Computed values

Q: What does LAK on r2SCAN geometries give for an O atom (bonded to 1 In, 1 Ga and 2 Zn; 2.89 Å from the defect) at an O vacancy holding one H (charge -1; as H on metal; the missing O was bonded to 1 Ga and 2 Zn; nearest metals Ga at 1.8 Å, Zn at 2.0 Å, Zn at 2.7 Å, Ga at 3.0 Å and Ga at 3.3 Å) in a-InGaZnO4 (cooling rate 3 K/ps) (remark: such values missed their lab check; a learned potential made the glass; metals trap two of the electrons, and in HSE06 such forms are almost never as stable as charge +1; includes a lasting rearrangement of the glass)?
A: The ¹⁷O quadrupolar coupling constant C_Q is -2.27 MHz.